Simulation summary

[ωB97M-V//ωB97X-D3(BJ)] the gas-phase dissociative ionization e⁻ + Ru(vtms)(CO)4 → Ru(CO)4 + SiMe3(vinyl)⁺ + 2 e⁻, vtms: vinyltrimethylsilane (remark: not checked against measurements): thermochemical threshold at 0 K = 10.39 eV
[PBE0-D3(BJ)//ωB97X-D3(BJ)] gas-phase dissociative ionization e⁻ + S(OiPr)2 → S(OiPr)⁺ + OiPr + 2 e⁻ (remark: not checked against measurements): thermochemical threshold at 0 K = 10.99 eV
[CCSD(T)//ωB97X-D3(BJ)] Br⁻/AlBr3(thf) DEA channel (gas phase, AlBr2(thf) as the neutral fragment), thf: tetrahydrofuran (remark: not checked against measurements): thermochemical threshold at 0 K = 1.32 eV
[CCSD(T)//ωB97X-D3(BJ)] gas-phase dissociative ionization e⁻ + AcOtBu → (CH3)3COCO + CH3⁺ + 2 e⁻, parent molecule: tert-butyl acetate: thermochemical threshold at 0 K = 13.73 eV
[r2SCAN-D4//ωB97X-D3(BJ)] the gas-phase ion-pair formation e⁻ + YCp2Br → YCpBr⁺ + Cp⁻ + e⁻ (remark: not checked against measurements): thermochemical threshold at 0 K = 8.27 eV
[PBE0-D3(BJ)//ωB97X-D3(BJ)] gas-phase dissociative ionization e⁻ + Zn(NMe2)2 → Zn(NMe2) + NMe2⁺ (rearranged) + 2 e⁻ (remark: not checked against measurements): thermochemical threshold at 0 K = 8.70 eV
[B2GP-PLYP-D3(BJ)//ωB97X-D3(BJ)] the gas-phase dissociative ionization e⁻ + WHEt5 → WHEt4⁺ (rearranged) + C2H5 + 2 e⁻ (remark: not checked against measurements; a ground state's spin is unsure): thermochemical threshold at 0 K = 7.63 eV
[CCSD(T)//ωB97X-D3(BJ)] the gas-phase ion-pair formation e⁻ + FeF(CO)3 → FeF(CO)2⁻ + CO⁺ + e⁻ (remark: not checked against measurements; some of this molecule's thresholds have a large triples correction; a ground state's spin is unsure): thermochemical threshold at 0 K = 12.90 eV
[ωB97M-V//ωB97X-D3(BJ)] gas-phase ion-pair formation e⁻ + TeCl(SMe) → TeCl⁻ + SMe⁺ (rearranged) + e⁻ (remark: not checked against measurements): thermochemical threshold at 0 K = 7.71 eV
[r2SCAN-D4//ωB97X-D3(BJ)] the gas-phase dissociative electron attachment e⁻ + NbPhCl4 → NbPhCl3⁻ + Cl (remark: not checked against measurements): thermochemical threshold at 0 K = 1.14 eV
[r2SCAN-D4//ωB97X-D3(BJ)] gas-phase ion-pair formation e⁻ + SbCl2(NEtMe) → SbCl(NEtMe)⁺ + Cl⁻ + e⁻ (remark: not checked against measurements): thermochemical threshold at 0 K = 6.57 eV
[CCSD(T)//ωB97X-D3(BJ)] gas-phase DEA channel TaF4(NCO) + e⁻ → TaF4 + NCO⁻ (remark: not checked against measurements): thermochemical threshold at 0 K = 1.01 eV